Computed values

Crystal	Symmetry	System	Method	Remark	Result
YAG (yttrium aluminum garnet)	Ia-3d	point defect Cd_Al, at the 16a Wyckoff position with 6 O nearest neighbours, average distance 1.92 Å	DD-RSH-CAM	a lower state may be missing; a further charge may be stable; this method missed its lab check	highest thermodynamically stable charge state 1 e; lowest charge state that is stable -1 e
InGaZnO4 with an amorphous structure	-	H atom (neighbours Zn at 1.61 Å (which has 2 O), Zn at 2.00 Å (4 O); nearest O at 2.47 and 2.80 Å) at an O vacancy with one H 2.2 Å away (charge -1; as H on metal; the missing O was bonded to 1 Ga and 2 Zn; the metals nearest to the vacant site are Zn at 1.6 Å, Ga at 1.7 Å, Zn at 1.7 Å, Zn at 2.7 Å and Zn at 3.3 Å)	HSE06 on r²SCAN geometries	such values missed their lab check, which had only other elements; a learned potential made the glass; it may ionize in a larger cell; metals trap two of the electrons, and in HSE06 such forms are almost never as stable as charge +1	C_Q (e²qQ/h) of ²H 0.069 MHz; electric field gradient asymmetry parameter 0.07
the gas-phase oxidative addition Pt(CH3)2(CO) + CH3OH → PtH(CH3O)(CH3)2(CO)	-	-	CCSD(T)//ωB97X-D3(BJ)	the same calculation in ωB97M-V missed its lab check on activation energies; its basis overbinds saddles with such heavy atoms, so the barrier is probably too low	298 K activation enthalpy for the singlet channel measured from the separated-reactant asymptote 93.5 kJ mol⁻¹
amorphous-phase SrTiO3	-	reaction Ti-O + H2 → Ti-H + H-O of one molecule with one Ti-O bond, one typical site, d(Ti–O) = 1.74 Å, ∠Ti–O–X = 111°, 127° and 142° to this bond, attacked Ti coordination 5 O, leaving O coordination 1 Ti + 3 Sr	PBE0-D3(BJ) on r²SCAN+rVV10 geometries	barely checked against measurements; a learned potential made the glass; other bonds change too; probably about 0.2 eV too low, to judge by coupled cluster on molecules; the search is unsure in glasses with a metal; reducing the cations instead may be far more favourable; the attacked bond doesn't fully break	transition-state energy relative to the gas-phase molecule and pristine glass 1.55 eV
SiH3CH3* dissociation to SiH2CH3* + H* over Si-precovered, Si-terminated Mo3Si(110) (8.9 adatoms/nm²)	-	lateral cell area: 1.35 nm²	rev-vdW-DF2	not checked against measurements	surface reaction energy ΔE, each adsorbate in its own cell -0.88 eV
m-zirconium dioxide	-	point defect Pb_Zr, charge -1, spin 1/2, about C1 symmetry, nucleus: O with 2 Zr at 1.99 to 2.10 Å and 1 Pb at 2.17 Å, 2.17 Å from the atom with the most spin	r²SCAN on HSE06 geometries	this charge is never the stable one; in a test radical the isotropic part was over 25% off the all-electron value	isotropic ¹⁷O HFCC -60.2 MHz; anisotropic ¹⁷O hyperfine coupling constant b (A∥ = a + 2b) -16.3 MHz
Hf0.75Zr0.25O2 with the monoclinic P21/c structure, Y acceptors on 12.5% of the cation sublattice, O-site vacancies (3.12%) providing charge compensation	-	fully relaxed, single Hf21Zr7Y4O62 SQS	PBEsol	-	average clamped static dielectric constant 18.5; smallest principal component of the clamped static dielectric tensor 16.0; intermediate principal static κ at fixed strain 18.9; largest principal static dielectric constant at fixed strain 20.6
Si3H8* → SiH3SiH2* + SiH3* on CoSi2(111) with Si termination and a CO precoverage of 3.6 per nm²	-	lateral cell area: 1.12 nm²	harmonic transition-state theory on RPBE//rev-vdW-DF2	-	log10 of the reactive sticking coefficient at 300 °C, neglecting site blocking by the layer -20.0
reaction Ir(EtCp)(cod)* → Ir(cyclo[C(CHCH3)CHCHCHCH])(cod)* + H* on Ir(211)	-	cod: 1,5-cyclooctadiene	RPBE//rev-vdW-DF2	an adsorbate's ring lies on the surface, and has nearly left its metal	reaction barrier measured from the adsorbed reactant 0.81 eV
gaseous ReOF3	-	name: trifluorooxorhenium	binary-encounter-Bethe (BEB) theory on Hartree-Fock orbitals with an ωB97M-V threshold	not checked against measurements	total electron-impact ionization cross section at 12 eV 0.0485 Å²
rutile titania	-	(Ga_Ti–H_i) defect complex, charge -1, spin 1/2, about C1 symmetry, nucleus: Ti with 6 O at 1.95 to 2.04 Å, with the most spin	PBEsol on HSE06 geometries	hardly checked against measurements for such a metal; much of the isotropic part may be the PAW potential's error; the orbital term is left out, and may be large	⁴⁷Ti isotropic hyperfine coupling constant 11.1 MHz
amorphous InGaZnO4 with an amorphous SiO2 overlayer (model #2)	-	O vacancy with 2 N in place of 2 O beside it (charge +6; 4.0 Å into the amorphous InGaZnO4 from the interface; nearest its centre are N at 1.0 Å, N at 1.0 Å and O at 2.6 Å) in a stack	PBEsol on HSE06 geometries	atoms' shifts narrowly missed their lab check; one small model of the interface; includes a wider rearrangement of the stack; an unsure alignment; atoms move off their sites; the defect has rebonded away from its first site	initial-state Zn 2p binding energy shift due to the defect, for a single atom 4.5 Å from the defect centre 1.39 eV